DFT results

formula; space group; case; method; remark; result
the aqueous cleavage of the Si-N bond of SiF3-NHSiH3 (a cluster model of silicon nitride) by F⁻; -; 6 further explicit waters, etchant at 1 mol/L, associative path; PBE0-D3(BJ)/SMD//B3LYP-D4; "this method missed its lab check; another path, with a much lower barrier, may be taken instead; ωB97M-V's Si-N barriers are far below those from measured etch rates"; "Gibbs free energy barrier at 25 °C (largest rise from the reactants or any preceding minimum) 34.6 kJ/mol; log10 of the pseudo-first-order Eyring rate constant per bond in s⁻¹ at 25 °C and 1 mol/L etchant 6.7"
In-Ga-Zn oxide (amorphous, 3:2:1 metal atomic ratio); -; "In atom (bonded to 5 O and 1 H; to 6 O without the defect; 2.23 Å from the defect) at an O vacancy holding one H (charge +1; as H on metal; the missing O was bonded to 3 In and 1 Ga; nearest metals In at 2.1 Å, In at 2.3 Å, In at 2.3 Å, Ga at 2.4 Å and Ga at 3.7 Å)"; r2SCAN meta-GGA; "not checked against measurements; a learned potential made the glass; without the cell's charged background, about 0.2 eV higher per unit of positive charge; with the core hole its sign may differ"; "initial-state contribution to the In 1s binding energy shift from the average over In atoms in the defect-free film 0.18 eV; initial-state In 1s core-level binding energy shift relative to the same atom in the defect-free structure 0.39 eV"
alpha-Al2O3; R-3c, rhombohedral; complex of a carbon substitutional on aluminum and a zinc substitutional on aluminum (CAl–ZnAl), charge +1, spin 1/2, about C1 symmetry, nucleus: O with 4 Al at 1.87 to 2.02 Å, 2.53 Å from the atom with the most spin; r2SCAN on HSE06 geometries; -; "electric quadrupole interaction constant eQV_zz/h of O-17 1.00 MHz; Voronoi atomic spin population ρ 0.091 electrons"
the aqueous cleavage of the Ta-N bond of TaO(OH)2-NHTaO(OH)2 (a cluster model of the oxidised surface of a nitride of Ta) by H3PO4; -; 3 further explicit waters, etchant at 1 mol/L, an alternative to the lowest path found, a path on which the metal first binds the new group; LC-ωPBE-D3(BJ)/SMD//B3LYP-D4; "this method missed its lab check; the metal has fewer neighbors than in many solids, so may react far more easily than its film; the metal may hold too few waters; ωB97M-V's barriers on metals are below measured ones; forms with a further bridge, which can be much lower, were left out"; Gibbs free energy barrier at 25 °C (largest rise from the reactants or any preceding minimum) 61.7 kJ/mol
oxalic-acid-induced rupture of the W-O linkage in the WO2(OH)-OWO2OH cluster (a model of WO3) in aqueous solution; -; 3 additional explicit H₂O, etchant at 1 mol L⁻¹, path starting with binding of the new group at the metal center; ωB97M-V/SMD//B3LYP-D4; "this method missed its lab check; includes the metal's uptake of water; the metal may hold too few waters; forms with a further bridge, which can be much lower, were left out"; "relative Gibbs energy of the pre-reactive complex (25 °C, separated reactants as zero) -29.1 kJ/mol; G_rel of the 1st TS (forming W–O bond, 25 °C, zero at separated reactants) -17.7 kJ/mol; G(first intermediate) − G(separated reactants) at 25 °C (intermediate with the bond intact and a new non-water group on the metal) -36.2 kJ/mol; Gibbs free energy change at 25 °C from the separated reactants to the second intermediate, with the bond intact and a new non-water ligand on the metal center -61.9 kJ/mol; free energy at 25 °C of the third activated complex (cleavage of the W-O bond) with the separated reactants taken as zero -24.9 kJ/mol; Gibbs energy ΔG of the post-reactive complex relative to the reactants at infinite separation (25 °C) -41.0 kJ/mol"
ZrSi2; Cmcm, orthorhombic; germanium substitutional on zirconium (GeZr); r2SCAN meta-GGA; -; "q_Bader(Ge) 0.02 e; μ(Ge) 0 μB; V_rel 4.7 Å^3; closest Ge-Si contact 2.56 Å"
amorphous indium zinc oxide with an atomic In:Zn ratio of 1:3; -; "O atom (bonded to 1 In and 3 Zn; 3.03 Å from the defect) at an O vacancy with one H 3.2 Å away (charge -1; as H on metal; the missing O was bonded to 4 Zn; the metals nearest to the vacant site are Zn at 1.5 Å, Zn at 1.6 Å, Zn at 2.0 Å, Zn at 2.7 Å and Zn at 3.2 Å)"; r2SCAN meta-GGA; "such values missed their lab check; a learned potential made the glass; it may ionize in a larger cell; metals trap two of the electrons, and in HSE06 such forms are almost never as stable as charge +1"; "¹⁷O QCC (C_Q) -2.50 MHz; quadrupolar asymmetry parameter ηQ 0.16"
ZrCp(NMe2)3 adsorbed on amorphous HfO2 with 6.7 F per nm²; -; adsorbed without dissociation, 0.84/nm²; rev-vdW-DF2//r2SCAN+rVV10; "not checked against measurements; one small patch, and a learned potential made the glass; the surface is metastable, as it has a lower form"; E_slab+ads − E_slab − E_ads,free -1.93 eV
HfZrO4; Pc; Al on Hf's site next to Y on Zr's site, polar orthorhombic phase, Hf and Zr in alternate (001) planes, charge -1, spin 1/2, about C1 symmetry, nucleus: O with 1 Al at 1.98 Å, 1 Hf at 2.05 Å and 1 Zr at 2.21 Å, 2.47 Å from the atom with the most spin; HSE06 hybrid DFT; this charge is never the stable one; p-orbital spin population in the atom's PAW sphere 0.093 electrons
Rh; Fm-3m, cubic; brittle cleavage along a (111) sheet of Au solutes occupying Rh lattice sites, Au areal density 4.0 nm⁻², i.e. 1 per 4 in-plane primitive cells, uncharged cell, interlayer spacing 2.19 Å at the cut; RPBE on rescaled r2SCAN geometries; "not checked against measurements; may be of another magnetic state"; relaxed W_sep (total for the two surfaces) 3.00 J/m2
amorphous indium zinc oxide with an atomic In:Zn ratio of 2:1; -; "O atom (bonded to 3 In and 1 Zn; 3.76 Å from the defect) at an O vacancy (charge +2; the missing O was bonded to 3 In and 1 Zn; nearest metals Zn at 2.0 Å, In at 2.4 Å, In at 2.5 Å, In at 2.6 Å and In at 3.3 Å)"; HSE06 on r2SCAN geometries; "such values missed their lab check; a learned potential made the glass"; ¹⁷O QCC (C_Q) -1.83 MHz
In-Ga-Zn oxide (amorphous, 1:4:1 metal atomic ratio); -; O atom (bonded to 1 In and 2 Ga at 1.84 to 2.15 Å), defect-free, melt-quenched sample 4; HSE06 on r2SCAN geometries; "such values missed their lab check; a learned potential made the glass"; ¹⁷O QCC (C_Q) 5.97 MHz
H interstitial in 1:2:4 (Al:Sn:Zn) amorphous Al-Sn-Zn oxide; -; defect charge -1, OH group bound through O to two Sn (2.09, 2.50 Å) and one Zn (2.19 Å), next-nearest O at 2.4 Å from H; r2SCAN meta-GGA; "a learned potential made the glass; this method's wavenumbers just missed their lab check"; "ω(O-H), harmonic stretch 3697 cm-1; O-H bond length 0.968 Å; Bader atomic charge of H 0.58 e"
bare diamond(100), with symmetric dimers (2×1); -; "surface C atom (bonded to 3 C, and to Cl of the adsorbate; 0.1 Å above the adsorbate-free surface's top heavy atom) beside intact adsorbed MoO2Cl2, coverage 0.99 per nm²"; r2SCAN+rVV10; partly dissociated, with a bond stretched by over 18%; "minimum C–C bond length 1.50 Å; maximum C–C bond length 1.65 Å; C–Cl bond length to the adsorbate 1.79 Å"
noncentrosymmetric orthorhombic Pca2₁ polymorph of ZrO2; -; (101) film at -1% in-plane biaxial strain, single-domain switching, cross-plane oxygen motion through Pbcm; r2SCAN+rVV10; not checked against measurements; "polarization switching barrier 121.2 meV per formula unit; spontaneous polarisation along c, taken as half the switched charge 65.2 μC/cm²; out-of-plane component of the spontaneous polarization (Ps) 47.4 μC/cm²"
alpha-CaF2; -; tantalum hopping between interstitial positions, path: the lowest for long-range travel, charge +2; r2SCAN meta-GGA; "the supercell may bias an open shell's anisotropy; a doubtful electronic state; not checked against measurements"; "migration barrier at a hydrostatic volumetric strain of -1.5% 3.110 eV; migration barrier at a hydrostatic volumetric strain of +1.5% 2.904 eV; lowest migration barrier over all orientations under -2% biaxial strain in the (001) plane 3.045 eV; Em under [110] uniaxial stress at -1% strain (most favourable orientation) 2.978 eV; Em under [110] uniaxial stress at +1% strain (most favourable orientation) 2.943 eV"
cubic InP; F-43m, cubic; complex of a tin substitutional on indium and hydrogen in an interstitial position (Sn_In–H_i), charge 0, C3v symmetry, local vibrational mode: the 2nd highest of 4, a bend or wag of H across its bond to P, 2-fold degenerate; HSE06 at r2SCAN's lattice; -; harmonic wavenumber for a supercell of 64 lattice sites with single-k-point sampling 779 cm-1
amorphous HfO2 on monolayer WSe2; -; "Hf atom (bonded to 7 O at 2.05 to 2.54 Å and 1 F at 2.08 Å; bonded to the added F; 3.0 Å into the amorphous HfO2 from the interface) at an O dangling bond (backed by two Hf) with F in place of the O (charge 0; 1.4 Å into the amorphous HfO2 from the interface) in a stack"; HSE06 ΔSCF on HSE06+D3(BJ) geometries; "atoms' shifts narrowly missed their lab check; one small model of the interface; the frozen core made Hf's shifts 21% too large in test molecules"; Hf 4f binding energy shift relative to the average inside the defect-free amorphous HfO2 0.95 eV
bare wurtzite ZnO(10-10); -; Cl atom (bonded to Mo) of intact adsorbed MoO2Cl2, coverage 0.75 per nm²; PBEsol ΔSCF on r2SCAN+rVV10 geometries; "its lab check passed, but had no case like this; partly dissociated, with a bond stretched by over 18%; at best metastable, as a reacted form is lower; less sure, as electrons probably drifted into a level that the hole pulls down"; Cl 2p3/2 binding energy (referenced to the vacuum level of the adsorbate-free surface, calibrated to one measured line) 204.22 eV
pristine copper (111) substrate; -; "surface Cu atom (bonded to 9 Cu, and to Sb of the adsorbate; level with the adsorbate-free surface's top heavy atom; one of 3 alike) beside reacted SbI3 (split into Sb (on Cu) and 3 × I (on Cu)), coverage = 1.14/nm2"; PBEsol ΔSCF on r2SCAN+rVV10 geometries; "its lab check passed, but had no case like this; other products may be lower"; "Cu 2p3/2 core-level binding energy relative to EF (calibrated against one experimental peak) 932.90 eV; Cu 2p3/2 CLS relative to the substrate component 0.09 eV"
the reaction PtF6(g) + 3 (CH3)3CNH2(g) → Pt(s) + 3 CH3C(CH2)NH2(g) + 3/2 C2H4(g) + 6 HF(g); -; -; RPBE//rev-vdW-DF2; this method missed its lab check, putting depositions too far uphill; "ΔE_elec of reaction -3.98 eV; thermodynamic driving force as ΔG of reaction at 200 °C, each gas at 1 bar -9.12 eV; thermodynamic driving force as ΔG of reaction at 300 °C, each gas at 1 bar -10.10 eV; thermodynamic driving force as ΔG of reaction at 400 °C, each gas at 1 bar -11.08 eV"
bare MgO(100) surface; -; ordered monolayer of the thiol C12H26S (R-SH → RS* + H*, R = dodecyl, H* on a surface anion), 4.55 molecules/nm², 2 per cell; r2SCAN+rVV10 on rev-vdW-DF2 geometries; "not checked against measurements; protons moved, so the layer isn't quite the equation's product"; SAM formation energy per molecule vs the unfunctionalized surface and gas-phase precursor (negative if exothermic) -1.59 eV
CH3NH(ads) → CH2NH(ads) + H(ads) on Al/Cu-terminated θ-CuAl2(101); -; -; harmonic transition-state theory on optB88-vdW//rev-vdW-DF2; the same calculation in rev-vdW-DF2 missed its lab check on barriers; "log10 k_fwd (s⁻¹) at 200 °C -0.9; log10 k_fwd (s⁻¹) at 300 °C 1.5; log10 k_fwd (s⁻¹) at 400 °C 3.2; log10 of the reverse rate coefficient in s⁻¹ per surface site at 300 °C, for unit coverages of the reacting species 5.6"
Rh in place of one N atom 4.3 Å below the TiN(100) surface; -; -; rev-vdW-DF2; -; "height h of Rh above the top atoms of the bare surface -4.18 Å; deviation of the rhodium atom from the regular lattice position 0.11 Å; distance between Rh and the closest Ti atom 2.30 Å; Bader net atomic charge Q(Rh) -1.17 e; max. host atom displacement 0.38 Å"